First-principles data

Task: estimate the DFT (LDA) result for substitutional S on the N site in Zr6NO in R-3 (sublattice concentration 1/4).
Answer: density of states within about 0.4 eV of the Fermi level 0.683 states/eV per atom

Task: estimate the DFT-HSE06 result for BaAu in Pnma.
Answer: density of states within about 0.4 eV of the Fermi level 0.553 states/eV per atom

Q: What does DFT-HSE06 give for substitutional Sb on the Si site (site 5 of 5) in VMo4Si10 in I4/mmm (Sb doping level: 5%)?
A: The density of states within about 0.4 eV of the Fermi level is 0.132 states/eV per atom.

Task: estimate the DFT-HSE06 result for Pt5CdP in P4/mmm.
Answer: density of states within about 0.4 eV of the Fermi level 0.312 states/eV per atom

Task: estimate the DFT-PBEsol result for ScHfIr2 in Immm.
Answer: density of states within about 0.4 eV of the Fermi level 0.538 states/eV per atom, shear modulus (Hill average) 75.92 GPa, Young's modulus (Hill average) 202.5 GPa, Poisson's ratio (Hill average) 0.334, longitudinal speed of sound in a polycrystal 4.480 km/s and transverse speed of sound in a polycrystal 2.238 km/s

Q: What does DFT-r2SCAN give for substitutional Co on the Pd site (6-fold site) in Pd2Ge3 in Pnma (Co doping level: 12.5%)?
A: The density of states within about 0.4 eV of the Fermi level is 0.310 states/eV per atom.

Task: estimate the DFT-r2SCAN result for a neutral Hf-on-Cr antisite in HfTi3CrC5 in R3m (40-atom cell) (remark: doubtful: a missing or small moment may come from starting with too little spin, or none).
Answer: density of states within about 0.4 eV of the Fermi level 0.266 states/eV per atom

Q: What does r2SCAN-L give for a neutral Ti antisite on the Mo site (site 1 of 3) in Zr2TiMo3N6 in P312 (periodic cell with 36 atoms)?
A: The density of states within about 0.4 eV of the Fermi level is 0.348 states/eV per atom.

Q: What does DFT (LDA) give for substitutional S on the N site in Zr4N in Pm-3m (sublattice concentration 1/8)?
A: The density of states within about 0.4 eV of the Fermi level is 0.864 states/eV per atom.

Task: estimate the HSE03 result for the neutral N interstitial in ZrV6Sn4 in C2/m (periodic cell with 33 atoms).
Answer: density of states within about 0.4 eV of the Fermi level 0.459 states/eV per atom

Task: estimate the optB88-vdW result for substitutional Ru on the Fe site (site 3 of 5) in Fe5Co3Pt8 in Pm (sublattice concentration 1/10).
Answer: density of states within about 0.4 eV of the Fermi level 0.955 states/eV per atom, spin polarisation near the Fermi level -40.93 %, net spin moment of the cell 43.52 μB and largest spin moment on one atom 3.053 μB

Q: What does DFT-PBEsol give for the neutral Ti vacancy (site 1 of 2) in Ti2PdSi2 in C2/m (periodic cell with 30 atoms)?
A: The density of states within about 0.4 eV of the Fermi level is 0.610 states/eV per atom.